Relaxed structures from a DFT study of these cases:
- trihydrido(trimethylamine)aluminium adsorbed on amorphous SiO2 with 4.1 OH per nm²
- the reaction O-H* + AlH3(NMe3) → O-AlH2(NMe3)* + H2 (AlH3(NMe3) = trihydrido(trimethylamine)aluminium) on amorphous SiO2 with 4.1 OH per nm²
- the reaction AlH3(NMe3) → AlH3* + NMe3 (AlH3(NMe3) = trihydrido(trimethylamine)aluminium) on amorphous SiO2 with 4.1 OH per nm²

They can include metastable forms and reference structures, such as a clean host or a free molecule. Learned potentials proposed many of the starting structures, and made any amorphous part.

A slab (AlC3H24NO60Si29), relaxed in r2SCAN+rVV10 with the first 34 atoms held:
118
Lattice="12.0481 0 0 -0.1842 12.0409 0 0 0 30" pbc="T T F"
H 6.495 8.504 6
H 1.397 2.37 6.221
H 5.891 4.253 6.189
H 11.44 11.547 6.236
O 0.269 11.59 6.618
O 0.771 2.226 6.933
O 8.161 3.645 7.092
H 10.634 4.226 7.212
Si 6.606 3.958 7.436
Si 6.571 8.685 7.449
Si 0.771 0.764 7.654
O 7.192 10.182 7.744
H 2.94 4.14 7.884
Si 9.444 3.98 8.027
O 5.941 2.668 8.148
O 7.549 7.546 8.092
O 5.076 8.57 8.086
O 2.237 0.405 8.21
O 6.488 5.182 8.481
O 9.145 0.083 8.704
O 11.695 0.874 8.784
O 9.067 5.368 8.81
O 3.884 10.753 8.875
O 9.703 2.679 8.951
Si 7.654 6.183 8.968
Si 7.948 10.878 9
Si 3.326 0.06 9.346
Si 10.2 1.178 9.301
Si 4.285 9.267 9.312
O 8.806 9.659 9.647
O 2.968 8.441 9.835
O 6.863 11.426 10.101
O 5.329 9.28 10.562
O 2.308 11.819 10.685
Si 3.009 4.291 9.332
O 2.998 5.886 9.474
O 4.472 1.164 9.662
Si 5.365 2.516 9.669
O 4.38 3.745 9.99
O 1.801 3.579 10.15
O 7.317 6.418 10.535
Si 2.846 7.024 10.578
O 6.53 2.629 10.807
O 10.355 1.091 10.901
Si 9.2 9.469 11.213
O 1.403 6.809 11.289
O 10.69 9.988 11.485
O 11.731 3.267 11.566
O 4.131 7.032 11.583
Si 1.297 3.309 11.668
O 9.002 7.954 11.709
Si 7.113 11.486 11.706
O 9.051 3.175 11.784
Si 10.457 2.346 11.928
Si 4.963 8.403 11.912
O 7.973 0.859 12.018
Si 7.617 2.43 11.999
Si 7.656 7.08 11.963
Si 2.013 0.285 12.14
O 8.183 10.356 12.103
O 1.963 1.921 12.224
O 0.338 11.787 12.365
O 6.409 7.996 12.49
O 1.699 4.584 12.625
Si 1.169 6.128 12.748
O 5.878 11.332 12.742
Si 11.44 10.564 12.794
O 3.977 9.262 12.856
O 7.933 6.041 13.164
O 11.705 6.158 13.34
O 0.267 9.31 13.321
O 2.772 11.629 13.266
O 10.725 1.797 13.412
O 7.128 2.74 13.512
O 1.969 7.156 13.736
O 10.389 11.197 13.871
Si 3.369 10.281 13.958
H 3.324 3.814 14.337
Si 1.174 8.453 14.362
Si 5.956 11.279 14.393
Si 10.31 0.662 14.49
H 3.869 2.144 14.622
H 8.022 10.432 14.619
Si 8.242 6.453 14.721
O 9.685 7.22 14.73
O 8.741 0.896 14.786
Si 11.176 6.622 14.833
Si 7.41 1.835 14.862
H 4.979 3.504 14.921
O 2.285 9.497 14.883
O 7.114 10.25 14.889
O 4.565 10.695 14.945
O 6.229 0.733 14.975
C 3.939 3.174 14.969
H 7.002 8.296 15.155
H 0.86 3.74 15.421
O 7.085 7.354 15.37
O 0.131 7.783 15.408
O 8.4 5.101 15.616
H 1.596 1.204 15.847
H 11.798 4.658 15.768
O 11.089 5.344 15.826
H 0.026 0.77 15.873
O 11.101 0.838 15.875
H 9.328 4.959 15.893
H 7.66 3.701 16.022
O 7.347 2.777 16.15
H 3.023 5.315 16.208
N 3.447 3.255 16.365
Al 1.543 2.701 16.459
H 4.649 4.939 16.826
H 4.12 1.319 16.861
C 3.596 4.646 16.851
C 4.228 2.337 17.235
H 5.283 2.611 17.221
H 3.221 4.713 17.871
H 1.145 2.872 17.986
H 3.834 2.396 18.249

A slab (AlC3H24NO60Si29), relaxed in r2SCAN+rVV10 with the first 34 atoms held:
118
Lattice="12.0481 0 0 -0.1842 12.0409 0 0 0 30" pbc="T T F"
H 6.495 8.504 6
H 1.397 2.37 6.221
H 5.891 4.253 6.189
H 11.44 11.547 6.236
O 0.269 11.59 6.618
O 0.771 2.226 6.933
O 8.161 3.645 7.092
H 10.634 4.226 7.212
Si 6.606 3.958 7.436
Si 6.571 8.685 7.449
Si 0.771 0.764 7.654
O 7.192 10.182 7.744
H 2.94 4.14 7.884
Si 9.444 3.98 8.027
O 5.941 2.668 8.148
O 7.549 7.546 8.092
O 5.076 8.57 8.086
O 2.237 0.405 8.21
O 6.488 5.182 8.481
O 9.145 0.083 8.704
O 11.695 0.874 8.784
O 9.067 5.368 8.81
O 3.884 10.753 8.875
O 9.703 2.679 8.951
Si 7.654 6.183 8.968
Si 7.948 10.878 9
Si 3.326 0.06 9.346
Si 10.2 1.178 9.301
Si 4.285 9.267 9.312
O 8.806 9.659 9.647
O 2.968 8.441 9.835
O 6.863 11.426 10.101
O 5.329 9.28 10.562
O 2.308 11.819 10.685
Si 3.01 4.292 9.328
O 3.007 5.888 9.453
O 4.473 1.163 9.659
Si 5.361 2.515 9.666
O 4.379 3.746 9.99
O 1.8 3.584 10.144
O 7.326 6.416 10.536
Si 2.851 7.018 10.565
O 6.529 2.624 10.801
O 10.347 1.097 10.903
Si 9.195 9.477 11.22
O 1.404 6.792 11.266
O 10.669 10.017 11.529
O 11.733 3.273 11.556
O 4.141 7.019 11.564
Si 1.303 3.304 11.664
O 9.005 7.962 11.714
Si 7.1 11.491 11.704
O 9.038 3.182 11.78
Si 10.451 2.367 11.911
Si 4.968 8.389 11.908
O 7.959 0.862 12.04
Si 7.604 2.436 12.001
Si 7.666 7.075 11.965
Si 2.018 0.276 12.148
O 8.169 10.36 12.11
O 1.964 1.913 12.207
O 0.341 11.779 12.378
O 6.415 7.986 12.489
O 1.709 4.577 12.619
Si 1.174 6.12 12.729
O 5.856 11.326 12.725
Si 11.43 10.583 12.838
O 3.989 9.227 12.871
O 7.953 6.036 13.161
O 2.802 11.59 13.226
O 11.711 6.131 13.325
O 10.709 1.828 13.404
O 0.208 9.31 13.391
O 7.1 2.762 13.506
O 1.961 7.167 13.704
O 10.385 11.25 13.92
Si 3.367 10.255 13.957
Si 1.161 8.435 14.377
H 7.978 10.357 14.42
Si 5.937 11.272 14.375
Si 10.261 0.719 14.472
H 3.726 2.159 14.531
H 3.052 3.801 14.578
Si 8.263 6.422 14.725
O 8.708 0.956 14.815
Si 11.204 6.552 14.836
O 9.716 7.166 14.755
O 6.194 0.731 14.947
Si 7.341 1.862 14.861
O 2.279 9.479 14.882
O 7.123 10.267 14.858
O 4.56 10.676 14.948
H 1.603 0.834 15.104
C 3.655 3.073 15.119
H 7.009 8.262 15.149
H 4.658 3.478 15.285
H 0.547 3.346 15.397
O 7.117 7.33 15.384
O 0.155 7.711 15.427
O 8.403 5.056 15.603
H 11.746 4.478 15.67
O 11.129 1.011 15.83
O 11.125 5.248 15.794
H 9.333 4.901 15.868
Al 1.12 1.984 16.103
H 7.568 3.7 16.056
O 7.241 2.779 16.165
N 3.009 2.767 16.411
H 3.842 0.839 16.533
H 10.694 0.969 16.686
H 2.357 4.748 16.682
C 3.808 1.751 17.129
C 2.929 3.994 17.223
H 4.828 2.112 17.286
H 3.932 4.381 17.429
H 0.777 1.786 17.656
H 3.332 1.539 18.086
H 2.423 3.769 18.161

A slab (AlC3H24NO60Si29), relaxed in r2SCAN+rVV10 with the first 34 atoms held:
118
Lattice="12.0481 0 0 -0.1842 12.0409 0 0 0 30" pbc="T T F"
H 6.495 8.504 6
H 1.397 2.37 6.221
H 5.891 4.253 6.189
H 11.44 11.547 6.236
O 0.269 11.59 6.618
O 0.771 2.226 6.933
O 8.161 3.645 7.092
H 10.634 4.226 7.212
Si 6.606 3.958 7.436
Si 6.571 8.685 7.449
Si 0.771 0.764 7.654
O 7.192 10.182 7.744
H 2.94 4.14 7.884
Si 9.444 3.98 8.027
O 5.941 2.668 8.148
O 7.549 7.546 8.092
O 5.076 8.57 8.086
O 2.237 0.405 8.21
O 6.488 5.182 8.481
O 9.145 0.083 8.704
O 11.695 0.874 8.784
O 9.067 5.368 8.81
O 3.884 10.753 8.875
O 9.703 2.679 8.951
Si 7.654 6.183 8.968
Si 7.948 10.878 9
Si 3.326 0.06 9.346
Si 10.2 1.178 9.301
Si 4.285 9.267 9.312
O 8.806 9.659 9.647
O 2.968 8.441 9.835
O 6.863 11.426 10.101
O 5.329 9.28 10.562
O 2.308 11.819 10.685
Si 3.019 4.298 9.331
O 3.022 5.894 9.462
O 4.471 1.164 9.662
Si 5.369 2.513 9.67
O 4.386 3.745 9.99
O 1.809 3.604 10.161
O 7.315 6.418 10.534
Si 2.853 7.021 10.575
O 6.532 2.614 10.811
O 10.354 1.094 10.902
Si 9.198 9.464 11.212
O 1.411 6.782 11.282
O 10.688 9.983 11.484
O 11.729 3.276 11.552
O 4.133 7.033 11.584
Si 1.294 3.32 11.671
O 9.001 7.951 11.709
Si 7.114 11.488 11.705
O 9.046 3.177 11.777
Si 10.455 2.357 11.922
Si 4.966 8.402 11.912
O 7.974 0.856 12.042
Si 7.615 2.43 12.009
Si 7.656 7.075 11.964
Si 2.002 0.285 12.135
O 8.177 10.35 12.1
O 1.95 1.921 12.219
O 0.326 11.792 12.365
O 6.411 7.995 12.493
O 1.686 4.576 12.658
O 5.87 11.33 12.73
Si 1.173 6.131 12.755
Si 11.421 10.574 12.797
O 3.98 9.267 12.853
O 7.935 6.032 13.159
O 0.249 9.33 13.346
O 2.761 11.634 13.267
O 10.731 1.821 13.41
O 11.712 6.168 13.352
O 7.133 2.755 13.519
O 1.968 7.183 13.721
O 10.337 11.212 13.838
Si 3.372 10.286 13.951
Si 1.174 8.469 14.366
Si 5.963 11.283 14.38
Si 10.326 0.674 14.482
H 8.019 10.395 14.532
Si 8.256 6.431 14.717
O 9.697 7.198 14.72
O 8.781 0.984 14.849
H 3.257 1.83 14.825
Si 11.195 6.629 14.85
Si 7.404 1.866 14.879
O 2.289 9.513 14.884
O 7.125 10.256 14.868
O 4.567 10.71 14.938
O 6.248 0.734 14.962
H 1.491 1.94 15.042
H 2.482 3.419 15.037
H 7.014 8.271 15.156
C 2.451 2.37 15.329
O 7.108 7.333 15.379
O 0.145 7.794 15.422
O 8.421 5.07 15.596
O 11.316 0.679 15.746
H 9.332 4.94 15.921
O 11.129 5.361 15.855
H 7.578 3.709 16.069
O 7.26 2.787 16.175
H 11.941 5.058 16.325
H 11.394 1.437 16.361
H 3.424 0.301 16.712
H 4.737 2.318 16.673
N 2.616 2.26 16.797
H 1.647 0.385 16.852
H 3.947 3.896 16.901
H 1.207 4.686 17.016
C 2.587 0.826 17.181
C 3.927 2.843 17.182
H 11.855 2.487 17.373
Al 1.173 3.247 17.762
H 2.67 0.745 18.265
H 4.054 2.756 18.26
H 1.615 3.201 19.284

A slab (AlC3H24NO60Si29), relaxed in r2SCAN+rVV10 with the first 34 atoms held:
118
Lattice="12.0481 0 0 -0.1842 12.0409 0 0 0 30" pbc="T T F"
H 6.495 8.504 6
H 1.397 2.37 6.221
H 5.891 4.253 6.189
H 11.44 11.547 6.236
O 0.269 11.59 6.618
O 0.771 2.226 6.933
O 8.161 3.645 7.092
H 10.634 4.226 7.212
Si 6.606 3.958 7.436
Si 6.571 8.685 7.449
Si 0.771 0.764 7.654
O 7.192 10.182 7.744
H 2.94 4.14 7.884
Si 9.444 3.98 8.027
O 5.941 2.668 8.148
O 7.549 7.546 8.092
O 5.076 8.57 8.086
O 2.237 0.405 8.21
O 6.488 5.182 8.481
O 9.145 0.083 8.704
O 11.695 0.874 8.784
O 9.067 5.368 8.81
O 3.884 10.753 8.875
O 9.703 2.679 8.951
Si 7.654 6.183 8.968
Si 7.948 10.878 9
Si 3.326 0.06 9.346
Si 10.2 1.178 9.301
Si 4.285 9.267 9.312
O 8.806 9.659 9.647
O 2.968 8.441 9.835
O 6.863 11.426 10.101
O 5.329 9.28 10.562
O 2.308 11.819 10.685
Si 3.008 4.298 9.331
O 2.996 5.893 9.472
O 4.471 1.167 9.663
Si 5.36 2.52 9.666
O 4.382 3.753 9.985
O 1.807 3.583 10.154
O 7.332 6.408 10.543
Si 2.839 7.025 10.584
O 6.527 2.641 10.803
O 10.357 1.09 10.899
Si 9.2 9.475 11.215
O 1.402 6.791 11.302
O 10.694 9.979 11.488
O 11.739 3.271 11.559
O 4.127 7.037 11.585
O 9.06 3.192 11.747
Si 1.307 3.31 11.674
O 9.001 7.963 11.718
Si 7.115 11.497 11.705
Si 10.46 2.358 11.908
Si 4.959 8.406 11.912
O 7.975 0.875 12.009
Si 7.629 2.446 11.974
Si 7.656 7.088 11.968
Si 2.012 0.283 12.139
O 8.188 10.371 12.101
O 1.957 1.914 12.221
O 0.336 11.781 12.35
O 6.408 8.006 12.478
O 1.702 4.568 12.644
O 5.879 11.369 12.747
Si 1.176 6.112 12.769
Si 11.466 10.542 12.789
O 3.989 9.274 12.863
O 7.928 6.085 13.205
O 0.292 9.295 13.316
O 2.759 11.623 13.27
O 10.698 1.811 13.399
O 11.715 6.13 13.377
O 7.185 2.764 13.505
O 1.979 7.152 13.739
O 10.427 11.175 13.882
Si 3.369 10.284 13.964
Si 1.187 8.441 14.374
Si 5.939 11.341 14.398
Si 10.354 0.64 14.459
Si 8.193 6.582 14.743
O 8.765 0.829 14.765
Si 7.475 1.817 14.808
O 9.727 7.097 14.831
H 8.036 10.692 14.789
Si 11.24 6.553 14.904
O 2.298 9.491 14.892
O 7.137 10.367 14.914
O 4.564 10.728 14.944
O 6.236 0.802 14.975
H 7.178 8.621 15.091
O 7.177 7.673 15.311
O 0.147 7.781 15.425
O 8.005 5.259 15.68
O 11.247 0.792 15.79
H 7.606 3.793 15.772
H 10.875 4.555 15.982
O 11.439 5.345 15.95
O 7.621 2.833 16.07
H 11.051 1.624 16.259
H 10.229 3.058 16.597
H 8.146 5.336 16.643
Al 8.985 2.906 17.669
H 8.538 1.451 18.144
H 8.317 4.335 18.062
H 11.973 2.169 18.314
H 11.581 4.52 18.347
H 10.848 1.054 19.116
C 11.354 2.016 19.197
N 10.349 3.089 19.282
C 11.021 4.4 19.273
H 10.271 5.186 19.332
H 11.998 2.019 20.083
H 11.706 4.485 20.124
H 9.088 1.966 20.528
C 9.575 2.94 20.525
H 8.815 3.719 20.568
H 10.231 3.025 21.399

A slab (AlC3H24NO60Si29), relaxed in r2SCAN+rVV10 with the first 34 atoms held:
118
Lattice="12.0481 0 0 -0.1842 12.0409 0 0 0 30" pbc="T T F"
H 6.495 8.504 6
H 1.397 2.37 6.221
H 5.891 4.253 6.189
H 11.44 11.547 6.236
O 0.269 11.59 6.618
O 0.771 2.226 6.933
O 8.161 3.645 7.092
H 10.634 4.226 7.212
Si 6.606 3.958 7.436
Si 6.571 8.685 7.449
Si 0.771 0.764 7.654
O 7.192 10.182 7.744
H 2.94 4.14 7.884
Si 9.444 3.98 8.027
O 5.941 2.668 8.148
O 7.549 7.546 8.092
O 5.076 8.57 8.086
O 2.237 0.405 8.21
O 6.488 5.182 8.481
O 9.145 0.083 8.704
O 11.695 0.874 8.784
O 9.067 5.368 8.81
O 3.884 10.753 8.875
O 9.703 2.679 8.951
Si 7.654 6.183 8.968
Si 7.948 10.878 9
Si 3.326 0.06 9.346
Si 10.2 1.178 9.301
Si 4.285 9.267 9.312
O 8.806 9.659 9.647
O 2.968 8.441 9.835
O 6.863 11.426 10.101
O 5.329 9.28 10.562
O 2.308 11.819 10.685
Si 2.982 4.27 9.333
O 3.002 5.869 9.455
Si 5.339 2.513 9.635
O 4.468 1.156 9.653
O 4.348 3.724 9.999
O 1.766 3.543 10.137
O 7.357 6.412 10.548
O 6.586 2.628 10.644
Si 2.887 7.011 10.559
O 10.292 1.089 10.911
Si 9.247 9.522 11.216
O 1.473 6.751 11.305
O 10.768 9.926 11.496
O 11.714 3.192 11.617
O 4.178 7.021 11.552
Si 1.285 3.22 11.658
O 9.024 8.008 11.708
Si 7.138 11.553 11.71
O 9.008 3.228 11.762
Si 10.375 2.342 11.943
Si 7.541 2.536 11.929
Si 5.003 8.39 11.904
Si 7.711 7.106 11.957
O 7.867 0.966 12.138
O 8.273 10.477 12.083
Si 1.987 0.209 12.157
O 1.934 1.843 12.225
O 0.322 11.704 12.44
O 6.44 7.974 12.495
O 1.751 4.465 12.62
Si 1.262 6.008 12.721
O 5.875 11.335 12.706
Si 11.62 10.319 12.822
O 4.056 9.223 12.896
O 0.69 9.124 12.994
O 6.785 3.091 13.238
O 8.072 6.107 13.186
O 11.775 6.041 13.272
O 2.772 11.562 13.266
O 10.489 1.826 13.458
O 2.072 6.939 13.803
Si 3.446 10.264 13.973
O 10.763 10.459 14.161
Si 1.343 8.347 14.253
Si 5.964 11.529 14.346
Si 6.872 2.465 14.745
Si 8.38 6.634 14.688
H 7.518 9.959 14.663
O 6.127 1.033 14.783
Si 11.467 6.353 14.846
O 8.184 8.239 14.813
O 2.421 9.37 14.888
O 4.63 10.806 14.923
O 7.311 10.869 14.941
Si 9.981 1.807 14.989
O 8.446 2.292 15.105
O 9.896 6.265 15.121
O 0.12 7.796 15.216
H 8.908 8.657 15.365
H 10.079 0.428 15.479
O 7.36 5.89 15.736
O 6.137 3.418 15.806
H 11.246 3.568 15.835
H 6.514 4.314 15.842
O 0.036 5.176 15.804
H 0.991 5.103 15.87
Al 10.862 10.266 15.898
O 10.941 2.656 15.967
H 6.826 6.508 16.24
H 9.849 9.069 16.245
H 0.321 10.389 16.369
H 8.732 0.296 17.182
H 11.036 1.108 17.512
H 8.175 10.637 17.473
N 10.204 11.14 17.726
C 8.769 11.482 17.816
H 0.031 12.012 18.09
C 11.213 0.251 18.153
H 9.828 9.187 18.444
H 11.517 9.724 18.575
C 10.475 10.031 18.67
H 8.509 11.724 18.852
H 10.965 0.517 19.186
H 10.291 10.371 19.693

A slab (AlC3H24NO60Si29), relaxed in r2SCAN+rVV10 with the first 34 atoms held:
118
Lattice="12.0481 0 0 -0.1842 12.0409 0 0 0 30" pbc="T T F"
H 6.495 8.504 6
H 1.397 2.37 6.221
H 5.891 4.253 6.189
H 11.44 11.547 6.236
O 0.269 11.59 6.618
O 0.771 2.226 6.933
O 8.161 3.645 7.092
H 10.634 4.226 7.212
Si 6.606 3.958 7.436
Si 6.571 8.685 7.449
Si 0.771 0.764 7.654
O 7.192 10.182 7.744
H 2.94 4.14 7.884
Si 9.444 3.98 8.027
O 5.941 2.668 8.148
O 7.549 7.546 8.092
O 5.076 8.57 8.086
O 2.237 0.405 8.21
O 6.488 5.182 8.481
O 9.145 0.083 8.704
O 11.695 0.874 8.784
O 9.067 5.368 8.81
O 3.884 10.753 8.875
O 9.703 2.679 8.951
Si 7.654 6.183 8.968
Si 7.948 10.878 9
Si 3.326 0.06 9.346
Si 10.2 1.178 9.301
Si 4.285 9.267 9.312
O 8.806 9.659 9.647
O 2.968 8.441 9.835
O 6.863 11.426 10.101
O 5.329 9.28 10.562
O 2.308 11.819 10.685
Si 3.01 4.291 9.332
O 3 5.886 9.472
O 4.472 1.164 9.662
Si 5.366 2.515 9.669
O 4.381 3.745 9.991
O 1.802 3.578 10.15
O 7.317 6.418 10.534
Si 2.847 7.023 10.577
O 6.532 2.628 10.806
O 10.354 1.091 10.901
Si 9.199 9.469 11.213
O 1.402 6.808 11.285
O 10.688 9.989 11.486
O 11.732 3.265 11.565
O 4.131 7.031 11.582
Si 1.297 3.308 11.668
O 9.001 7.954 11.71
Si 7.112 11.486 11.706
O 9.051 3.174 11.785
Si 10.457 2.346 11.928
Si 4.963 8.402 11.912
O 7.972 0.859 12.021
Si 7.616 2.43 12
Si 7.656 7.08 11.963
Si 2.014 0.284 12.141
O 8.182 10.356 12.103
O 1.965 1.92 12.226
O 0.337 11.788 12.365
O 6.408 7.996 12.49
O 1.699 4.584 12.624
Si 1.168 6.128 12.744
O 5.875 11.331 12.74
Si 11.439 10.566 12.795
O 3.977 9.261 12.856
O 7.932 6.04 13.163
O 11.703 6.158 13.335
O 0.265 9.312 13.322
O 2.771 11.627 13.267
O 10.727 1.798 13.412
O 7.124 2.741 13.512
O 1.966 7.156 13.734
O 10.387 11.199 13.871
Si 3.369 10.279 13.96
H 3.327 3.824 14.343
Si 1.172 8.453 14.361
Si 5.956 11.277 14.391
Si 10.31 0.665 14.491
H 3.895 2.163 14.634
H 8.019 10.417 14.59
Si 8.242 6.45 14.721
O 9.685 7.217 14.73
O 8.743 0.904 14.789
Si 11.175 6.619 14.829
Si 7.407 1.836 14.862
O 2.286 9.492 14.884
O 7.116 10.248 14.883
O 4.565 10.693 14.945
O 6.229 0.731 14.972
C 3.943 3.193 14.983
H 4.979 3.539 14.95
H 7 8.291 15.156
H 0.847 3.714 15.403
O 7.086 7.35 15.372
O 0.13 7.78 15.406
O 8.401 5.096 15.613
H 1.608 1.185 15.834
H 11.795 4.647 15.753
O 11.091 5.338 15.818
H 0.029 0.751 15.871
O 11.105 0.84 15.874
H 9.329 4.953 15.888
H 7.653 3.7 16.025
O 7.335 2.777 16.151
H 2.975 5.315 16.217
Al 1.534 2.682 16.444
N 3.432 3.263 16.372
H 4.136 1.339 16.871
C 3.552 4.654 16.865
H 4.6 4.965 16.854
C 4.219 2.357 17.25
H 5.269 2.652 17.249
H 3.162 4.711 17.88
H 1.123 2.847 17.968
H 3.811 2.406 18.259

A slab (AlC3H22NO60Si29), relaxed in r2SCAN+rVV10 with the first 34 atoms held:
116
Lattice="12.0481 0 0 -0.1842 12.0409 0 0 0 30" pbc="T T F"
H 6.495 8.504 6
H 1.397 2.37 6.221
H 5.891 4.253 6.189
H 11.44 11.547 6.236
O 0.269 11.59 6.618
O 0.771 2.226 6.933
O 8.161 3.645 7.092
H 10.634 4.226 7.212
Si 6.606 3.958 7.436
Si 6.571 8.685 7.449
Si 0.771 0.764 7.654
O 7.192 10.182 7.744
H 2.94 4.14 7.884
Si 9.444 3.98 8.027
O 5.941 2.668 8.148
O 7.549 7.546 8.092
O 5.076 8.57 8.086
O 2.237 0.405 8.21
O 6.488 5.182 8.481
O 9.145 0.083 8.704
O 11.695 0.874 8.784
O 9.067 5.368 8.81
O 3.884 10.753 8.875
O 9.703 2.679 8.951
Si 7.654 6.183 8.968
Si 7.948 10.878 9
Si 3.326 0.06 9.346
Si 10.2 1.178 9.301
Si 4.285 9.267 9.312
O 8.806 9.659 9.647
O 2.968 8.441 9.835
O 6.863 11.426 10.101
O 5.329 9.28 10.562
O 2.308 11.819 10.685
Si 3.018 4.296 9.331
O 3.003 5.892 9.465
O 4.468 1.167 9.662
Si 5.368 2.516 9.671
O 4.39 3.752 9.986
O 1.817 3.589 10.163
O 7.321 6.415 10.536
Si 2.845 7.021 10.578
O 6.527 2.618 10.814
O 10.353 1.094 10.9
Si 9.193 9.475 11.218
O 1.405 6.781 11.293
O 11.733 3.275 11.541
O 10.672 10.008 11.519
O 4.131 7.03 11.58
Si 1.298 3.312 11.674
O 9.005 7.957 11.705
Si 7.109 11.495 11.706
O 9.046 3.185 11.757
Si 10.452 2.363 11.912
Si 4.968 8.396 11.908
O 7.972 0.862 12.038
Si 7.618 2.436 12.008
Si 7.661 7.08 11.963
Si 2.003 0.281 12.133
O 8.166 10.354 12.105
O 1.954 1.916 12.229
O 0.327 11.797 12.373
O 6.413 7.997 12.483
O 1.689 4.568 12.659
O 5.862 11.346 12.73
Si 1.172 6.118 12.763
Si 11.418 10.59 12.829
O 3.987 9.256 12.858
O 7.938 6.055 13.173
O 2.756 11.614 13.26
O 10.72 1.84 13.4
O 11.716 6.133 13.385
O 0.246 9.335 13.36
O 7.154 2.766 13.522
O 1.965 7.176 13.725
Si 3.378 10.276 13.95
O 10.384 11.245 13.91
Si 1.171 8.46 14.368
Si 5.958 11.308 14.38
Si 10.356 0.728 14.523
H 8.032 10.482 14.597
Si 8.232 6.5 14.725
O 9.693 7.24 14.725
O 8.784 0.971 14.85
H 2.04 1.3 14.904
Si 7.42 1.875 14.884
Si 11.175 6.627 14.862
O 2.295 9.498 14.885
O 7.128 10.289 14.872
O 4.566 10.72 14.938
O 6.248 0.756 14.962
H 7.036 8.387 15.11
O 7.097 7.448 15.341
O 0.145 7.783 15.428
H 3.62 1.317 15.725
C 2.6 1.71 15.741
H 2.622 2.795 15.655
O 8.341 5.166 15.65
O 11.302 0.919 15.781
O 11.026 5.398 15.902
H 11.657 4.655 16.04
H 9.257 5.03 15.962
H 7.559 3.741 16.058
O 7.307 2.801 16.178
H 1.273 11.435 16.32
H 0.299 3.428 16.389
N 1.92 1.331 17.002
Al 0.016 1.939 16.952
H 2.813 11.553 17.202
C 1.777 11.9 17.164
H 2.538 3.061 18.031
C 2.608 1.979 18.14
H 1.262 11.626 18.084
H 3.661 1.686 18.154
H 11.56 1.792 18.445
H 2.127 1.68 19.07

A slab (AlH15O60Si29), relaxed in r2SCAN+rVV10 with the first 34 atoms held:
105
Lattice="12.0481 0 0 -0.1842 12.0409 0 0 0 30" pbc="T T F"
H 6.495 8.504 6
H 1.397 2.37 6.221
H 5.891 4.253 6.189
H 11.44 11.547 6.236
O 0.269 11.59 6.618
O 0.771 2.226 6.933
O 8.161 3.645 7.092
H 10.634 4.226 7.212
Si 6.606 3.958 7.436
Si 6.571 8.685 7.449
Si 0.771 0.764 7.654
O 7.192 10.182 7.744
H 2.94 4.14 7.884
Si 9.444 3.98 8.027
O 5.941 2.668 8.148
O 7.549 7.546 8.092
O 5.076 8.57 8.086
O 2.237 0.405 8.21
O 6.488 5.182 8.481
O 9.145 0.083 8.704
O 11.695 0.874 8.784
O 9.067 5.368 8.81
O 3.884 10.753 8.875
O 9.703 2.679 8.951
Si 7.654 6.183 8.968
Si 7.948 10.878 9
Si 3.326 0.06 9.346
Si 10.2 1.178 9.301
Si 4.285 9.267 9.312
O 8.806 9.659 9.647
O 2.968 8.441 9.835
O 6.863 11.426 10.101
O 5.329 9.28 10.562
O 2.308 11.819 10.685
Si 3.011 4.294 9.329
O 3.006 5.89 9.455
O 4.473 1.164 9.658
Si 5.362 2.516 9.667
O 4.382 3.748 9.988
O 1.803 3.587 10.15
O 7.327 6.417 10.536
Si 2.853 7.018 10.57
O 6.532 2.623 10.802
O 10.354 1.101 10.903
Si 9.195 9.474 11.217
O 1.412 6.787 11.281
O 10.675 10.011 11.512
O 11.74 3.279 11.568
O 4.145 7.02 11.564
Si 1.314 3.308 11.673
O 9.004 7.962 11.715
Si 7.101 11.494 11.704
O 9.043 3.184 11.783
Si 10.456 2.375 11.904
Si 4.966 8.392 11.91
O 7.97 0.864 12.034
Si 7.606 2.436 12.003
Si 7.662 7.077 11.966
Si 2.023 0.277 12.149
O 8.178 10.367 12.11
O 1.962 1.911 12.208
O 0.341 11.783 12.377
O 6.417 7.997 12.486
O 1.716 4.572 12.635
Si 1.187 6.114 12.747
O 5.86 11.334 12.725
Si 11.449 10.566 12.815
O 3.982 9.232 12.866
O 7.945 6.041 13.164
O 2.792 11.589 13.234
O 11.721 6.125 13.343
O 10.714 1.82 13.403
O 0.229 9.301 13.366
O 7.115 2.758 13.511
O 1.97 7.165 13.718
O 10.398 11.224 13.909
Si 3.368 10.257 13.961
Si 10.226 0.684 14.415
Si 1.17 8.435 14.379
H 7.955 10.325 14.351
Si 5.933 11.279 14.378
Si 8.25 6.447 14.726
O 9.708 7.185 14.74
O 8.7 0.919 14.804
Si 11.195 6.574 14.84
O 7.129 10.274 14.845
Si 7.338 1.861 14.868
O 2.276 9.488 14.886
O 4.565 10.668 14.946
O 6.191 0.735 14.952
H 1.666 0.955 15.098
H 7.011 8.306 15.146
O 7.111 7.37 15.37
O 0.144 7.737 15.422
H 0.523 3.335 15.49
O 8.38 5.09 15.615
H 11.732 4.534 15.737
O 11.093 0.982 15.824
O 11.099 5.288 15.821
H 9.302 4.942 15.903
Al 0.786 1.847 16.068
H 7.575 3.704 16.06
O 7.326 2.762 16.178
H 10.599 0.89 16.648
H 0.873 1.739 17.647
